Computed values

1. reaction Mo(N(CH3)2)4(NH2)* → Mo(N(CH3)2)3(NH2)* + N(CH3)2* on Mo/N-terminated β-Mo2N(001): harmonic transition-state theory on optB88-vdW//rev-vdW-DF2 (remark: the same calculation in rev-vdW-DF2 missed its lab check on barriers) log10 of the forward rate coefficient in s⁻¹ at 200 °C 11.3, log10 of the forward rate coefficient in s⁻¹ at 300 °C 11.5, log10 of the forward rate coefficient in s⁻¹ at 400 °C 11.7, 300 °C reverse rate constant per site at unit coverages, log10(k/s⁻¹) 1.4
2. dissociation of adsorbed SiH2F into SiH2* and F* on Si-terminated t-MoSi2(112) (tetragonal): harmonic transition-state theory on r2SCAN+rVV10//rev-vdW-DF2 (remark: the same calculation in rev-vdW-DF2 missed its lab check on barriers) log10 of the forward rate coefficient in s⁻¹ at 200 °C 3.9, log10 of the forward rate coefficient in s⁻¹ at 300 °C 5.3, log10 of the forward rate coefficient in s⁻¹ at 400 °C 6.3, 300 °C reverse rate constant per site at unit coverages, log10(k/s⁻¹) 0.7
3. SiH* dissociation to H* and Si* on NiSi(111) with mixed Ni/Si termination: harmonic transition-state theory on RPBE//rev-vdW-DF2 log10 of the forward rate coefficient in s⁻¹ at 200 °C 7.1, log10 of the forward rate coefficient in s⁻¹ at 300 °C 8.2, log10 of the forward rate coefficient in s⁻¹ at 400 °C 8.9, 300 °C reverse rate constant per site at unit coverages, log10(k/s⁻¹) 5.8
4. CH2NCH* → CHNCH* + H* on the Si-terminated CoSi2(111) surface: harmonic transition-state theory on optB88-vdW//rev-vdW-DF2 (remark: the same calculation in rev-vdW-DF2 missed its lab check on barriers) log10 of the forward rate coefficient in s⁻¹ at 200 °C 8.9, log10 of the forward rate coefficient in s⁻¹ at 300 °C 9.7, log10 of the forward rate coefficient in s⁻¹ at 400 °C 10.3, 300 °C reverse rate constant per site at unit coverages, log10(k/s⁻¹) 9.3